First-principles data

Formula & System & Theory & Remark & Result & lab value \\
\hline
interstitial fluorine atom at the interface of In0.5Al0.5As grown on (001)-oriented In0.5Ga0.5As & 1.44×10¹⁴ per cm² & r2SCAN & - & energy of an interstitial in In0.5Ga0.5As away from the interface, relative to the main interface site 0.68 eV; E(interstitial at interface) − E(main interface site) 0.00 eV; energy of an interstitial in In0.5Al0.5As away from the interface, relative to the main interface site 0.06 eV & - \\
P63mc ZnO(11-20) on F-43m ZnS(100) & - & r2SCAN+rVV10 with HSE06 band edges & this method missed its lab check & valence band offset (film relative to the substrate) -0.46 eV; conduction band offset (film relative to the substrate) -1.35 eV & the interface of ZnS with ZnO: valence band offset 1.7 eV (ZnS's edge is the higher, film, 298 K, UPS), conduction band offset 2.15 eV (ZnS's edge is the higher, film, 298 K, derived from measured valence offset and band gaps, UPS plus band gaps) \\
ScSi on CdS(0001) & - & r2SCAN with HSE06 band edges & this method failed a lab check: a barrier's change between two contacts on one III–V crystal; this method failed a lab check: a barrier's change between two nitrides or other such compounds on Si or Ge & n-type SBH -0.64 eV; p-type SBH 2.81 eV & - \\
VPt on top of Ge(111) & - & r2SCAN with HSE06 band edges & this method failed its lab check & n-type SBH 0.61 eV; p-type SBH 0.04 eV & - \\
Zr-terminated ZrB2(0001) covered by Cu(111) & - & r2SCAN+rVV10 & - & ideal work of separation (W_sep) 4.09 J m⁻²; work of adhesion Wad (at most 2γ_metal) 3.71 J m⁻²; contact angle (CA) 0 degrees; separation between the metal and substrate slabs 2.40 Å & - \\
Hf0.5La0.5O1.27N0.32/InSb gate stack & - & r2SCAN with hybrid band edges & a learned potential made the glass; this method failed its lab check & conduction band offset (barrier for electrons) 2.874 eV; valence band offset (barrier for holes) 1.534 eV & - \\
V(110) on Ca-ended CaZrO3(010) (orthorhombic perovskite structure) & - & r2SCAN+rVV10 & this method failed a lab check: a work of adhesion's change between two substrates & ideal work of separation (W_sep) 1.64 J m⁻²; work of adhesion Wad (at most 2γ_metal) 1.64 J m⁻²; contact angle (CA) 116 degrees & - \\
Zn0.75Cd0.25Se0.4375Te0.5625/InP heterojunction (substrate: InP(110)) & - & HSE06 + spin-orbit coupling & - & valence band offset (first layer relative to the second layer) 0.215 eV; theoretical band gap of the first layer 1.643 eV; theoretical band gap of the second layer 1.384 eV & - \\
Ta2Si on top of Si(111), with Ga segregated at the interface & - & r2SCAN with HSE06 band edges & this method failed its lab check & n-type SBH 0.55 eV; p-type SBH 0.56 eV & - \\
GaAs(110) [F-43m] covered by Ge3N4(10-10) [P31c] & - & r2SCAN+rVV10 & - & separation work 1.68 J m⁻²; shortest nearest-neighbour distance across the interface 1.86 Å; interface dipole Δ 0.29 eV & - \\
NiGe(212)/Ge(001) interface with interstitial O & 1.55×10¹⁴ per cm² & r2SCAN & another sort of site lies lower; the contact is strongly strained; an idealized interface; this method failed its lab check & relative energy of an interstitial in bulk germanium (main interface site as zero) 0.76 eV; E(interstitial at interface) − E(main interface site) 0.00 eV; relative total energy with the impurity replacing an interfacial Ni atom, main interface site as zero 0.07 eV; energy of an interstitial in NiGe away from the interface, relative to the main interface site 1.92 eV; relative energy (Ni site in bulk-like NiGe vs. main interface site) 1.51 eV & - \\
NbC(100)/1L BiOI contact & - & r2SCAN+rVV10 & - & work of separation without relaxation 0.459 J m⁻²; sheet-to-surface distance 3.331 Å; contact work function 3.672 eV; vacuum level shift on adding the 2D layer 0.519 eV & - \\
Pm-3m Ca3SnO(100) on P-3m1 BaMg2Bi2(10-11) & - & r2SCAN+rVV10 & - & separation work 0.91 J m⁻²; shortest nearest-neighbour distance across the interface 2.66 Å; interface dipole Δ -1.05 eV & - \\
HfGeTe4(010) [Cmc2_1] covered by CuInS2(110) [I-42d] & - & r2SCAN+rVV10 with HSE06 band edges & - & valence band offset (film relative to the substrate) -0.59 eV; conduction band offset (film relative to the substrate) -0.06 eV & - \\
Ni2In on top of ZnO(10-10) & - & r2SCAN with HSE06 band edges & this method failed its lab check & n-type SBH 0.07 eV; p-type SBH 2.43 eV & - \\
ZnSb(001) [Pbca] covered by VB2(10-11) [P6/mmm] & - & r2SCAN+rVV10 & this method failed a lab check: work of separation & separation work 1.33 J m⁻² & - \\
Sr3V2O8(0001) [R-3m] covered by KZnF3(100) [Pm-3m] & - & r2SCAN+rVV10 with HSE06 band edges & - & valence band offset (film relative to the substrate) -1.00 eV; conduction band offset (film relative to the substrate) 0.15 eV & - \\
CuAlS2(110) [I-42d] covered by Gd2O3(110) [Ia-3] & - & r2SCAN+rVV10 & - & separation work 1.83 J m⁻²; shortest nearest-neighbour distance across the interface 1.76 Å; interface dipole Δ -3.41 eV & - \\
In(101)/1L GaS contact & - & r2SCAN+rVV10 with HSE06 band edges & this method failed a lab check: a barrier's change between two contacts, against spectra & n-type SBH 0.48 eV; p-type SBH 2.794 eV & - \\
Al0.5Ti0.5O1.5N0.17/GaN gate stack & - & r2SCAN with hybrid band edges & a learned potential made the glass & valence band offset (barrier for holes) 0.647 eV & - \\
YOF(0001) [R-3m] covered by Nb2O5(111) [C2/c] & - & r2SCAN+rVV10 with HSE06 band edges & - & valence band offset (film relative to the substrate) -0.50 eV; conduction band offset (film relative to the substrate) -3.05 eV & - \\
IrO2(100) [P4_2/mnm] covered by Cu3Al(100) [Pmmn] & - & r2SCAN+rVV10 & - & separation work 3.41 J m⁻²; shortest nearest-neighbour distance across the interface 1.72 Å; Φ(film) − Φ(substrate) -1.28 eV & - \\
Gd2O3(110) [Ia-3] covered by NbSb2(20-1) [C2/m] & - & r2SCAN+rVV10 & - & shortest nearest-neighbour distance across the interface 2.08 Å; interface dipole Δ 2.00 eV & - \\
Fm-3m ScB12(110) on Fm-3m ZrO2(110) & - & r2SCAN+rVV10 & this method failed a lab check: work of separation & separation work 2.73 J m⁻² & - \\